Calculated properties

Si (space group Fd-3m), germanium replacing silicon at the Shockley partial of 90° character, Burgers vector 1/6⟨112⟩, line along ⟨110⟩, glide plane (111), core structure: glide set, with the double-period reconstruction, one defect per 15.4 Å of line / r2SCAN (remark: this method missed its lab check) / dislocation binding energy for a Fermi level 0.07 eV above the valence band maximum, positive if attractive 0.09 eV / dislocation binding energy for a Fermi level 0.59 eV above the valence band maximum, positive if attractive 0.09 eV